Simulation summary

With r2SCAN+rVV10, we obtain for polar o-HfO₂ with 3.12% of the cations replaced by Mg and 1.56% of the O sites left vacant as compensation (coherent with the (001) plane of the polar phase at -2% biaxial strain, in its own most stable orientation, one SQS supercell (Hf₃₁MgO₆₃)) a volume per cation site of 32.99 Å³ and a mean in-plane stress (positive if tensile) of -1.3 GPa.
With r2SCAN+rVV10, we obtain for polar orthorhombic (Pca21) Hf₀.₅Zr₀.₅O₂ with Si on 6.25% of the cation sites (ε = -2% (biaxial), (001) film, Hf₁₅Zr₁₅Si₂O₆₄ SQS supercell, uniform P reversal, spacer and polar layers trading places) a volume per cation site (at the transition state) of 32.47 Å³ and a theoretical band gap (at the transition state) of 4.7 eV.
Calculations on zinc-blende-type AlN alloyed with Y at a cation fraction of 41.7% (σ = 0, single SQS configuration, Al₂₈Y₂₀N₄₈) with r2SCAN+rVV10 yield a volume per cation site of 26.22 Å³.
Calculations on orthorhombic Pca2₁ HfO₂ (+3% biaxially strained (001) film, homogeneous polarization reversal, O ions traversing the metal planes, Pbcm path) with r2SCAN+rVV10 yield a volume per cation site (at the transition state) of 33.13 Å³ and a theoretical band gap (at the transition state) of 4.2 eV.